Calculated properties

compound	symmetry	system	method	remark	result
non-crystalline In–Ga–Zn oxide with [In]:[Ga]:[Zn] = 5:1:3	-	O atom (of a hydroxyl; neighbours In at 2.19 Å (which has 6 O), In at 2.21 Å (6 O), In at 2.44 Å (6 O); H at 0.966 Å; 0.97 Å from the defect) at interstitial H (charge +1; as a hydroxyl; nearest metals Zn at 2.3 Å, In at 2.6 Å, In at 2.7 Å, In at 2.7 Å and Zn at 3.0 Å)	LAK ΔSCF on r2SCAN geometries	a learned potential made the glass; without the cell's charged background, about 0.2 eV higher per unit of positive charge	ΔE_B(O 1s) with respect to the pristine-film O average 1.90 eV
gaseous Ni(CO)3(PEt3)	-	-	PBE0-D3(BJ)	-	central-atom-to-ligand Ni-C distance 1.779 Å; central-atom-to-ligand Ni-P distance 2.204 Å; IAO partial charge of the central Ni atom 0.60 e; central-atom Ni charge from Bader charge analysis 0.35 e
metathesis reaction CoCl₂ + AlH₃ → CoHCl + AlH₂Cl in the gas phase	-	-	ωB97X-D3(BJ)	-	r(Co–Cl) of the reacting bond in the first reactant 2.09 Å; MBO of the reacting Co–Cl bond in reactant 1 1.13; Hirshfeld charge of Co in the first reactant 0.44 e; r(Al-H) for the reacting bond of reactant 2 1.59 Å; Al-H Mayer BO (reacting bond, reactant 2) 0.95; Hirshfeld charge on Al in the second reactant 0.49 e
elemental silicon	Fd3̄m	V_Si at the 30° Shockley partial dislocation line, Burgers vector 1/6⟨112⟩, line along ⟨110⟩, glide plane (111), core structure: glide set, with its core atoms paired along the line, one defect per 15.4 Å of line	r2SCAN	this method missed its lab check	E_b to the dislocation (q = 0, E_b > 0 attractive) 1.72 eV; E_b to the dislocation (q = -1, E_b > 0 attractive) 1.54 eV
solid Ti(C15H27NSi)(C4H6) (C15H27NSi has SMILES Cc1c(C)c(C)[c-]([Si](C)(C)[N-]C(C)(C)C)c1C, C4H6 has SMILES C=CC=C)	-	molecular crystal, space group P212121, 4 formula units per primitive cell, an ordered model of a disordered crystal	PBE0-D4//rev-vdW-DF2	the same calculation in rev-vdW-DF2 missed its lab check on differences between like compounds	E_sub (no ZPE or thermal corrections) 104.4 kJ mol⁻¹; molar enthalpy of sublimation at T = 298 K, taken as the electronic sublimation energy minus 2RT 99.4 kJ mol⁻¹; van der Waals (D4) contribution to the static-lattice sublimation energy 116.5 kJ mol⁻¹
a-InGaZnO₄ (low density, 5.24 g/cc)	-	In atom (bonded to 4 O; 3.72 Å from the defect) at an O vacancy holding one H (charge +1; as H on metal; the missing O was bonded to 2 In, 1 Ga and 1 Zn; nearest metals Ga at 1.8 Å, Zn at 2.0 Å, In at 2.5 Å, In at 3.1 Å and In at 3.7 Å)	LAK on r2SCAN geometries	such values missed their lab check, which had only other elements; a learned potential made the glass; the sign means little, as η is near 1	indium-115 quadrupolar coupling C_Q -246 MHz
aqueous half-reaction [Pd(OH)2(H2O)4]²⁺ + 2 e⁻ ⇌ [Pd(OH)2(H2O)2] + 2 H2O	-	-	ωB97M-V/SMD//B3LYP-D4 with no outer waters and a literature proton hydration energy	this method missed its lab check; the method's mean absolute error on like measurements is 0.49 V	standard reduction potential E° versus the standard hydrogen electrode 1.92 V
SiMe3(NEt2) adsorbed on bare Cu2O(111)	-	molecular adsorbate, areal density 0.81 nm⁻²	ωB97M-V//r2SCAN+rVV10	not checked against measurements; the surface is metastable, as it has a lower form	adsorption energy, negative when adsorption is favourable -1.64 eV
formation of the SnCl(C₂H₄)⁺/Cl⁻ ion pair in electron collisions with free SnCl₂(C₂H₄) molecules	-	-	PBE0-D3(BJ)//ωB97X-D3(BJ)	not checked against measurements	thermochemical threshold at 0 K 6.97 eV
Mg + In system (two neutral atoms in free space)	-	lowest-energy state found, with respect to the isolated atoms	scalar-relativistic LDA	not checked against measurements	interaction potential at an internuclear distance of 0.2 Å 10536.3 eV; interaction potential at an internuclear distance of 0.25 Å 6474.5 eV; interaction potential at an internuclear distance of 0.3 Å 4276.8 eV; interaction potential at an internuclear distance of 0.35 Å 2982.3 eV; interaction potential at an internuclear distance of 0.4 Å 2123.9 eV; interaction potential at an internuclear distance of 0.45 Å 1527.2 eV
gas-phase reaction W(CO)₃(PH₃)⁻ → W(CO)₃⁻ + PH₃	-	-	ωB97M-V//ωB97X-D3(BJ)	not checked against measurements	D(0 K) 1.26 eV
Mo(110), with half a layer of O in threefold hollows (2×1)	-	surface Mo atom (bonded to O and 10 Mo, and to Cl of the adsorbate; 1.1 Å below the adsorbate-free surface's top heavy atom; one of 2 alike) beside reacted SiMe3Cl (split into C3H9Si (on O) and Cl (on Mo)), coverage 0.89 per nm²	RPBE ΔSCF on r2SCAN+rVV10 geometries	its lab check passed, but had no case like this; other products may be lower	E_B(Mo 3d5/2) (E_F = 0, calibrated to one experimental line) 228.00 eV; Mo 3d5/2 CLS relative to the substrate component 0.10 eV
F atom transfer from adsorbed CF₃C(O)CC(CF₃)O to the Al-terminated θ-CuAl₂(001) surface, leaving CF₂C(O)CC(CF₃)O*	-	-	harmonic transition-state theory on r2SCAN+rVV10//rev-vdW-DF2	the same calculation in rev-vdW-DF2 missed its lab check on barriers	log10 of the forward rate constant in s⁻¹ at 200 °C 12.1; log10 of the forward rate constant in s⁻¹ at 300 °C 12.2; log10 of the forward rate constant in s⁻¹ at 400 °C 12.2; log10 of the backward rate constant in site⁻¹ s⁻¹ at 300 °C and unit coverages -1.8
non-crystalline In–Ga–Zn oxide with [In]:[Ga]:[Zn] = 2:3:1	-	Ga atom (bonded to 5 O; 2.37 Å from the defect) at interstitial H (charge +1; as a hydroxyl; nearest metals Ga at 2.4 Å, Ga at 2.7 Å, In at 2.7 Å, Zn at 2.8 Å and Ga at 2.9 Å)	HSE06 on r2SCAN geometries	such values missed their lab check; a learned potential made the glass	⁷¹Ga quadrupolar coupling constant C_Q 15.3 MHz
hydroxylated wurtzite ZnO(0001) surface with 5.6 OH per nm² in bridge sites	-	Cl atom (bonded to 2 Zn of the surface; one of 2 alike) of reacted BCl3 (split into BCl (on O) and 2 × Cl (on Zn)), at a coverage of 0.92/nm²	HSE06 ΔSCF on r2SCAN+rVV10 geometries	not checked against measurements; the slab has an unscreened polarization field; other products may be lower	Cl 2p3/2 core-level shift with respect to B-bound Cl in gaseous BCl₃ -5.51 eV
the aqueous cleavage of the Sn-O bond of Sn(OH)3-OZn(OH)(H2O)2 (a cluster model of an oxide of In, Ga, Zn or Sn, such as IGZO or ITO) by H3PO4	-	3 further explicit waters, etchant at 1 mol/L, a path on which the metal first binds the new group	PBE0-D3(BJ)/SMD//B3LYP-D4	this method missed its lab check; no saddle was found, so a constrained structure stands in for it; includes the metal's uptake of water; the metal may hold too few waters; forms with a further bridge, which can be much lower, were left out	Gibbs free energy of the first transition state (Sn-O bond formation) relative to the separated reactants at 25 °C -94.3 kJ mol⁻¹
wurtzite AlN with B on 2.08% of the cation sites	-	stress-free, one quasi-random Al47BN48 cell	r2SCAN+rVV10	not checked against measurements	lattice constant a 3.093 Å; cell parameter c 4.956 Å
nickel monoaluminide	Pm3̄m	Cr atom occupying a Ni lattice site	r2SCAN	not checked against measurements	relative formation energy of Cr (most stable site = 0) under extreme Ni-rich conditions, at which a native defect forms at no energy cost 1.23 eV; relative formation energy of Cr (most stable site = 0) under extreme Al-rich conditions, at which a native defect forms at no energy cost 0.00 eV; formation energy relative to the most stable Cr site, at the midpoint of the chemical potential range 0.21 eV
Mo3Si	Pm-3n	Ti on Mo's site	r2SCAN	not checked against measurements	relative formation energy of Ti (most stable site = 0) under extreme Mo-rich conditions, at which a native defect forms at no energy cost 0.27 eV; relative formation energy of Ti (most stable site = 0) under extreme Si-rich conditions, at which a native defect forms at no energy cost 0.00 eV; formation energy relative to the most stable Ti site, at the midpoint of the chemical potential range 0.00 eV
polar orthorhombic (Pca21) ZrO2 with Mg on 3.12% of the cation sites and compensating vacancies on 1.56% of the O sites	-	clamped to the polar phase's (111) plane at -3% biaxial strain, in its own lowest orientation, one quasi-random Zr31MgO63 cell	r2SCAN	not checked against measurements	shortest lattice parameter of the pseudocubic cell 5.039 Å; b_pc (a_pc ≤ b_pc ≤ c_pc) 5.053 Å; largest of the three pseudocubic cell lengths 5.211 Å
Mn + I system (two neutral atoms in free space)	-	lowest state found, impact parameter b = 0, vs. E_cm	scalar-relativistic ωB97M-V	not checked against measurements	r_min(E = 1000 eV) 0.619 Å; r_min(E = 3000 eV) 0.4423 Å
otherwise adsorbate-free Si₀.₅Ge₀.₅(001) 2×1 surface, epitaxially strained to Si (−2.0%)	-	reaction Cl* + H* → HCl(g) (recombinative desorption) at neighbouring atoms of two dimers in one row (Si-Cl and Ge-H), surface supercell of 2.36 nm²	transition-state theory on rev-vdW-DF2//r2SCAN+rVV10	r2SCAN+rVV10 missed its lab check on barriers; one random arrangement of the alloy; the products lie above the transition state; the saddle may be that of another motion	log k (base 10, s⁻¹), 400 °C 1.9; log k (base 10, s⁻¹), 600 °C 4.6; log k (base 10, s⁻¹), 800 °C 6.3; log k (base 10, s⁻¹), 1000 °C 7.5
third intermediate in the aqueous cleavage of the Si-N bond of Si(NH2)3-NHSiH3 (a cluster model of silicon nitride) by HF2⁻	-	3 further explicit waters, etchant at 1 mol/L, associative path; at this point: adduct	B3LYP-D4/C-PCM	-	Si-N bond distance (bond to the leaving group) 2.090 Å; interatomic distance between Si and F in the new bond 1.715 Å; ∠(new ligand–central atom–leaving group) 178 degrees
the gas-phase dissociative ionization e⁻ + GaFI2 → GaFI⁺ + I + 2 e⁻	-	-	B2GP-PLYP-D3(BJ)//ωB97X-D3(BJ)	not checked against measurements	thermochemical threshold at 0 K 10.93 eV